crystal	case	functional	remark	energy of the molecule beside the bond before it reacts (relative to the free gas and the empty glass) [eV]
amorphous Si2N2O network	reaction Si-O + H2S → Si-SH + H-O of one molecule with one Si-O bond, attack on Si bonded to 1 O and 3 N, cleaving one typical 1.61 Å bond to O that bridges 2 Si at 163°	r2SCAN on r2SCAN+rVV10 geometries	not checked against measurements; a learned potential made the glass; other bonds change too	1.26
amorphous As2Se3 network	reaction As-Se + H2 → As-H + H-Se of one molecule with one As-Se bond, one scissile bond of 2.67 Å selected for a low-lying transition state, with 3 Se around the target As and 2 As around the leaving Se, whose other bond is at 108° to it	PBE0-D3(BJ) on r2SCAN+rVV10 geometries	not checked against measurements; a learned potential made the glass	0.19
amorphous Hf2Si2O5N2 network	reaction Si-O + H2 → Si-H + H-O of one molecule with one Si-O bond, at one 1.64 Å bond selected for its low-energy transition state, attacked Si coordinated to 3 O and 1 N, leaving O to 1 Si and 2 Hf at 90° and 138° to that bond	r2SCAN+rVV10	not checked against measurements; a learned potential made the glass; the search is unsure in glasses with a metal	0.00
a-C:H with a hydrogen content of 36 at.% (simulation cell C96H54)	reaction C=C + HCl → C(Cl)-CH of one molecule with one C=C bond, at one 1.34 Å bond picked for a low transition state, with the attacked C bonded to 3 C, and the double bond's other C to 1 H and 2 C at angles of 119° and 126° to the bond	rev-vdW-DF2 on r2SCAN+rVV10 geometries	not checked against measurements; the glass is a bond-switching model	-0.14
amorphous MgSiO3 network	reaction Si-O + HBr → Si-Br + H-O of one molecule with one Si-O bond, for cleavage of an individual 1.64 Å Si–O bond chosen for a low-lying transition state, target Si bearing 4 O, departing O shared by 1 Si and 2 Mg at 116° and 134° to that bond	PBE0-D3(BJ) on r2SCAN+rVV10 geometries	not checked against measurements; a learned potential made the glass; other bonds change too; the search is unsure in glasses with a metal	0.90
amorphous SiO2 with one OH group to six Si (modelled as Si36O75H6)	reaction Si-OH + HBr → Si-Br + H2O of one molecule with one Si-OH bond, at one 1.61 Å bond picked as typical, with the attacked Si bonded to 4 O, and the leaving O to 1 H and 1 Si at an angle of 125° to the bond	r2SCAN+rVV10	not checked against measurements; the glass is a bond-switching model	-0.37
methyl-terminated OSG (SiCOH) with Me/Si ≈ 0.33 (Si30C10O55H30 cell)	reaction Si-O + HBr → Si-Br + H-O of one molecule with one Si-O bond, attack on Si bonded to 3 O and 1 C, cleaving one typical 1.63 Å bond to O that bridges 2 Si at 144°	rev-vdW-DF2 on r2SCAN+rVV10 geometries	not checked against measurements; the glass is a bond-switching model	0.06
amorphous LaAlO3 network	reaction Al-O + H2 → Al-H + H-O of one molecule with one Al-O bond, one site chosen for a low-lying TS, bond length 1.76 Å, attacked Al neighbors: 4 O, leaving O neighbors: 1 Al + 3 La, angles to the bond: 84°, 123°, 131°	rev-vdW-DF2 on r2SCAN+rVV10 geometries	not checked against measurements; a learned potential made the glass; other bonds change too; the search is unsure in glasses with a metal	0.26
amorphous Si42C10O64 cell representing H-free SiOC with 9 at.% C	reaction Si-O + CH3OH → Si-OCH3 + H-O of one molecule with one Si-O bond, attack on Si bonded to 3 O and 1 C, cleaving one typical 1.67 Å bond to O that bridges 2 Si at 131°	r2SCAN+rVV10	not checked against measurements; the glass is a bond-switching model; other bonds change too	-0.59
H-containing amorphous SiOCN (11 at.% H, simulated as Si40O40N18C10H14)	reaction Si-O + HCl → Si-Cl + H-O of one molecule with one Si-O bond, for one representative 1.6 Å Si–O bond, attacked Si coordinated by 4 O, leaving O by 2 Si, Si–O–Si angle 142°	PBE0-D3(BJ) on r2SCAN+rVV10 geometries	not checked against measurements; the glass is a bond-switching model	-0.22
densified amorphous SiO2	reaction Si-O + HCl → Si-Cl + H-O of one molecule with one Si-O bond, at one 1.62 Å bond picked as typical, with the attacked Si bonded to 4 O, and the leaving O to 2 Si at an angle of 137° to the bond	r2SCAN on r2SCAN+rVV10 geometries	not checked against measurements; the glass is a bond-switching model	1.69
amorphous TiO2	reaction Ti-O + CH3OH → Ti-OCH3 + H-O of one molecule with one Ti-O bond, at one 2.08 Å bond picked for a low transition state, with the attacked Ti bonded to 5 O, and the leaving O to 2 Ti at an angle of 143° to the bond	PBE0-D3(BJ) on r2SCAN+rVV10 geometries	not checked against measurements; a learned potential made the glass; the search is unsure in glasses with a metal	-0.11
amorphous ZnSnO3 network	reaction Sn-O + H2O → Sn-OH + H-O of one molecule with one Sn-O bond, for one 2.02 Å bond chosen for a low-energy transition state, attacked Sn bonded to 5 O, leaving O bonded to 1 Zn and 2 Sn at 117° and 141° to that bond	r2SCAN on r2SCAN+rVV10 geometries	not checked against measurements; a learned potential made the glass; other bonds change too; the search is unsure in glasses with a metal; the energy may include a settling of the glass	0.13
x = 1.75 composition of a-SiOₓ modeled by Si40O70	reaction Si-Si + H2 → Si-H + H-Si of one molecule with one Si-Si bond, at one 2.33 Å bond picked for a low transition state and as typical, with the attacked Si bonded to 3 O and 1 Si, and the leaving Si to 2 O and 2 Si at angles of 103°, 113° and 114° to the bond	rev-vdW-DF2 on r2SCAN+rVV10 geometries	not checked against measurements; the glass is a bond-switching model	-0.10
amorphous La2Si2O7 network	reaction Si-O + H2S → Si-SH + H-O of one molecule with one Si-O bond, for one representative 1.66 Å Si–O bond, attacked Si coordinated by 4 O, leaving O by 2 Si, Si–O–Si angle 118°	r2SCAN on r2SCAN+rVV10 geometries	not checked against measurements; a learned potential made the glass; other bonds change too; the search is unsure in glasses with a metal	1.81
hydrogenated amorphous silicon (a-Si:H) containing 10% hydrogen (H12Si108 supercell)	reaction Si-Si + CH3OH → Si-OCH3 + H-Si of one molecule with one Si-Si bond, for one 2.36 Å bond taken as typical, between an attacked Si with 4 Si nearest neighbours and a leaving Si with 4, at 88°, 102° and 111° to the bond	rev-vdW-DF2 on r2SCAN+rVV10 geometries	not checked against measurements; a learned potential made the glass; some cells of the glass have a lower form	0.01